DFT results

At the r2SCAN+rVV10 level, KBiHgSe3 (space group P21/m) shows a computed least direct gap with spin-orbit coupling of 1.25 eV.
According to r2SCAN+rVV10, CsCuS4 (space group P212121) has an energy above hull of 5 meV/atom, a cohesive energy of 3.42 eV/atom and a density of 3.53 g/cm³.
At the r²SCAN level, SnIrLa2 (space group No. 11) shows a nearest neighbours (La–Ir) of 2.89 Å and a nearest neighbours (Ir–Sn) of 2.93 Å.
According to r²SCAN, Pd4Sc3 (space group No. 148) has a resistivity times mean free path along worst axis of 20.9 ×10⁻¹⁶ Ω m².
According to r2SCAN+rVV10, BiAuSb2 (space group No. 12) has a mean Bader basin volume (Au) of 25.8 Å³, a mean Bader basin volume (Bi) of 27.6 Å³ and a mean Bader basin volume (Sb) of 27.0 Å³.
According to r²SCAN, Ra2CaB2O6 (space group No. 12) has an electron density of states mass of 0.42 m_e, an effective density of conduction states at 300 K of 6.8e+18 per cm³, a distance to the next conduction band of 0.66 eV, a hole mass of 3.1 m_e, a hole density of states mass of 6.9 m_e and an effective density of valence states at 300 K of 4.6e+20 per cm³.
At the r²SCAN level, pyrite-type cobalt ditelluride shows a plasma frequency of 2.34 eV, a rms Fermi velocity of 4.08 ×10⁵ m/s, a resistivity times mean free path of 40.3 ×10⁻¹⁶ Ω m² and a spin polarisation of current of 81 %.
According to r2SCAN+rVV10, PaBa2Br8 (space group No. 12) has a sizes of spin moments (with spin-orbit coupling, Pa) of 0.90 μB and a net spin moment (with spin-orbit coupling) of 0.94 μB per formula unit.